Computed values

Nb8W2Mo (110) surface (C2/m, No. 12), slab thickness = 8.5 Å
functional: DFT-r2SCAN
work function: 3.86 eV

Y4Ag3Zn (110) surface (P4/mmm, No. 123), slab thickness = 5.0 Å
functional: DFT-r2SCAN
work function: 3.32 eV

PdNiSn4 (101) surface (P4/mmm, No. 123), slab thickness = 14.6 Å
functional: DFT-HSE06
work function: 4.25 eV

TiTa (001) surface (P4/nmm, No. 129), slab thickness = 12.9 Å
functional: DFT-HSE06
work function: 3.26 eV